Calculated properties

ordered WS₁.₂₅Se₀.₇₅ (space group P3m1), neutral vacant selenium site (VSe) (site 3 of 3), 36-atom cell; PBE+D3(BJ); mean outward shift of the defect site's first shell of neighbours -0.079 Å; largest shift of a host atom 0.092 Å
sphalerite-type CdTe, neutral vacant cadmium site (VCd), 32-atom cell; PBE; mean outward shift of the defect site's first shell of neighbours -0.227 Å; largest shift of a host atom 0.227 Å
ZrAlB₄ (space group Pmmm), neutral antisite aluminum on the zirconium sublattice (AlZr), 24-atom cell; PBE; mean outward shift of the defect site's first shell of neighbours -0.046 Å; largest shift of a host atom 0.057 Å
Cs₂PdHgI₆ (space group I4/mmm), neutral vacant mercury site (VHg), 40-atom cell; PBE; mean outward shift of the defect site's first shell of neighbours 0.649 Å; largest shift of a host atom 0.649 Å
ordered Zr₀.₅Ti₀.₅N (space group R-3m), neutral vacant nitrogen site (VN) (next to 3 Ti and 3 Zr), 32-atom cell; PBEsol; mean outward shift of the defect site's first shell of neighbours 0.067 Å; largest shift of a host atom 0.099 Å
ordered Sn₀.₂₅Ge₀.₇₅Te (space group Cm), neutral vacant tellurium site (VTe) (site 1 of 3), 24-atom cell; PBEsol; mean outward shift of the defect site's first shell of neighbours -0.594 Å; largest shift of a host atom 3.099 Å
Al₄TaNb₃O₁₆ (space group Immm), neutral vacant aluminum site (VAl) (site 1 of 2), 24-atom cell; r2SCAN; mean outward shift of the defect site's first shell of neighbours 0.226 Å; largest shift of a host atom 0.357 Å
ordered Ge₀.₉Si₀.₁ (space group Cm), neutral vacant germanium site (VGe) (site 5 of 9), 30-atom cell; PBE; mean outward shift of the defect site's first shell of neighbours -0.608 Å; largest shift of a host atom 2.193 Å
InGa₂AlP₄ (space group P-4m2), neutral antisite gallium on the indium sublattice (GaIn), 32-atom cell; PBEsol; mean outward shift of the defect site's first shell of neighbours -0.135 Å; largest shift of a host atom 0.136 Å
InGa₂AlAs₄ (space group P3m1), neutral vacant arsenic site (VAs) (next to 1 Al and 3 Ga), 32-atom cell; PBEsol; mean outward shift of the defect site's first shell of neighbours -0.131 Å; largest shift of a host atom 0.570 Å
ordered Ga₀.₅Al₁.₅O₃ (space group R3), neutral antisite gallium on the aluminum sublattice (GaAl) (site 2 of 3), 40-atom cell; PBE; mean outward shift of the defect site's first shell of neighbours 0.058 Å; largest shift of a host atom 0.074 Å
Li₂HfWO₆ (space group R3), neutral antisite tungsten on the lithium sublattice (WLi) (3-fold site), 40-atom cell; PBE; mean outward shift of the defect site's first shell of neighbours -0.160 Å; largest shift of a host atom 0.310 Å
Ga₄AlP₃As₂ (space group Cm), neutral antisite phosphorus on the arsenic sublattice (PAs), 30-atom cell; PBE; mean outward shift of the defect site's first shell of neighbours -0.068 Å; largest shift of a host atom 0.076 Å
HfTiSiGe (space group P1), neutral antisite titanium on the germanium sublattice (TiGe) (next to 4 Hf, 2 Si and 3 Ti), 32-atom cell; PBEsol; mean outward shift of the defect site's first shell of neighbours 0.015 Å; largest shift of a host atom 0.079 Å
Cu₃P (space group P-3c1), neutral vacant copper site (VCu) (next to 9 Cu and 3 P), 24-atom cell; PBE; mean outward shift of the defect site's first shell of neighbours -0.085 Å; largest shift of a host atom 0.455 Å
Li₂TaNbO₆ (space group R3), neutral vacant tantalum site (VTa), 40-atom cell; PBE; mean outward shift of the defect site's first shell of neighbours 0.300 Å; largest shift of a host atom 0.679 Å
Ni₃Sn (space group P6₃/mmc), neutral vacant nickel site (VNi), 24-atom cell; PBEsol; mean outward shift of the defect site's first shell of neighbours -0.015 Å; largest shift of a host atom 0.081 Å
Mn3Fe3Ge2 (space group Amm2), neutral Fe-on-Ge antisite (site 2 of 2), 32-atom cell; PBE (remark: doubtful); mean outward shift of the defect site's first shell of neighbours -0.037 Å; largest shift of a host atom 0.065 Å
Pb4SSe2Te (space group Pmm2), neutral Se vacancy (site 2 of 2), 32-atom cell; PBEsol; mean outward shift of the defect site's first shell of neighbours -0.094 Å; largest shift of a host atom 0.222 Å
ε-HfH₂, neutral vacant hydrogen site (VH), 24-atom cell; r2SCAN; mean outward shift of the defect site's first shell of neighbours -0.030 Å; largest shift of a host atom 0.040 Å
In₂GaN₃ (space group Pm), neutral vacant nitrogen site (VN) (site 4 of 6), 24-atom cell; PBEsol; mean outward shift of the defect site's first shell of neighbours -0.013 Å; largest shift of a host atom 0.208 Å
ZrNbC₂ (space group R-3m), neutral vacant niobium site (VNb), 28-atom cell; r2SCAN; mean outward shift of the defect site's first shell of neighbours 0.116 Å; largest shift of a host atom 0.127 Å
Sc4AlInN6 (space group Cmmm), neutral Al-on-Sc antisite (site 1 of 2), 24-atom cell; PBE; mean outward shift of the defect site's first shell of neighbours -0.068 Å; largest shift of a host atom 0.138 Å
HfPtSi (space group Pnma), neutral Si vacancy, 24-atom cell; PBE; mean outward shift of the defect site's first shell of neighbours -0.071 Å; largest shift of a host atom 0.155 Å